DFT results

AM05 predicts that magnesium titanate (No. 99) (remark: doubtful: the cell is unstable against strain in DFT) has a C11 of 164.8 GPa, a C12 of 31.21 GPa, a C13 of 37.09 GPa, a C33 of 64.34 GPa and a C44 of -136.7 GPa. AM05 gives BaNi₂GeSn (No. 107) (+3% axial strain along [110] at fixed cross-section) a computed energy band gap of 0.00 eV.